Computed values

r²SCAN gives a-Al$_{0.71}$Hf$_{0.29}$O$_{1.645}$ (remark: a learned potential made the glass) a static dielectric constant of 12.3.
r2SCAN+rVV10 predicts that a-Ge$_{0.25}$Ti$_{0.12}$Al$_{0.07}$Te$_{0.56}$O$_{1.965}$ (remark: a learned potential made the glass) has a density of 4.903 g/cm³, a Young's modulus of 55.7 GPa, a mean coordination of the cations of 4.29, a mean bond length of 1.890 Å and a formation energy of -1.63 eV/atom.
r2SCAN with HSE06's shift gives amorphous Ge17Sb11Se72 (remark: a learned potential made the glass; this method failed a lab check: Tauc gap, between like materials) a theoretical Tauc gap of 1.60 eV.
r2SCAN with HSE06's shift gives amorphous Zn60Si22Sn18 oxide (remark: a learned potential made the glass) a refractive index at 633 nm of 1.870.
r2SCAN+rVV10 predicts that a-Ti$_{0.4}$Zn$_{0.27}$Ge$_{0.18}$Ta$_{0.15}$O$_{1.805}$ (remark: a learned potential made the glass) has a density of 5.173 g/cm³, a Young's modulus of 98.9 GPa, a mean coordination of the cations of 5.11, a mean bond length of 1.934 Å and a formation energy of -2.62 eV/atom.
r2SCAN+rVV10 predicts that a-Ge$_{0.45}$Sb$_{0.22}$Se$_{0.33}$ (remark: a learned potential made the glass) has a density of 5.203 g/cm³, a Young's modulus of 36.7 GPa, a mean coordination of 3.21, a mean bond length of 2.564 Å and a formation energy of -0.0175 eV/atom.
r²SCAN gives a-Ge$_{0.49}$Te$_{0.51}$ (remark: a learned potential made the glass) a static dielectric constant of 29.0.
r²SCAN gives Si–Zr–Y–O glass (26.4 at.% Si, 4.1 at.% Zr, 3.4 at.% Y and 66.1 at.% O) (remark: a learned potential made the glass) a static dielectric constant of 6.15.